Crystal; Space group; Case; Functional; Remark; Result
Ba2MnB2O6; C2/m; -; PET-OMat-S (machine-learned potential); not the ground state; volume 13.6 Å³/atom
ordered LaIr₂Sn₁.₅Ge₀.₅; No. 115; neutral Ge on the Sn site (Ge_Sn) (4-fold site), 30-atom cell; HSE06 hybrid DFT; -; density of states within about 0.4 eV of the Fermi level 0.439 states/eV per atom
Hf3ZrS2Se6; -; neutral Se vacancy (site 6 of 6) in a sheet, 36-atom cell, from the pure elements; DFT (PBEsol); doubtful; formation energy 2.81 eV
ordered Rb₀.₅K₁.₅AuSb; No. 6; neutral Sb monovacancy (V_Sb) (10-fold site), 32-atom cell; RS-DDH; -; "computed widest gap near the Fermi level 0.950 eV; net spin moment of the cell 1 μB; largest spin moment on one atom 0.025 μB"